First-principles data

* Q³ α-cristobalite SiO2(101) surface (4.9 SiOH nm⁻²), band of the Si-O stretch of O bonded to Si and Zr (one mode per cell) at the reacting site after the step Zr-O-H* + Hf(NMe2)4 → Zr-O-Hf(NMe2)3* + HNMe2 (earlier: ZrCl4 binds at O-H and loses Cl as HCl, then H2O replaces the grafted group's Cl with OH, releasing HCl (three times)), 1.6 nm² cell: r2SCAN+rVV10 (remark: the product may have lower forms) average length of the stretching bonds 1.609 angstrom, Cartesian interatomic force constant along the bond 25.8 eV/Å², relative weight of the specified vibration in the band 47 %